PBE0-D3(BJ)//ωB97X-D3(BJ) predicts that the gas-phase ion-pair formation e⁻ + GaCl2(Me-amd) → GaCl2⁻ + Me-amd⁺ (rearranged) + e⁻ (Me-amd: N,N'-dimethylacetamidinato) (remark: not checked against measurements) has a thermochemical threshold at 0 K of 9.22 eV.

PBE0-D3(BJ) predicts that the gas-phase reaction [AgCl]2 → 2 AgCl (remark: not checked against measurements) has an enthalpy of dissociation at 298 K of 173.2 kJ mol⁻¹ and a ΔrS(298 K, 1 bar) of 136 J/(mol K).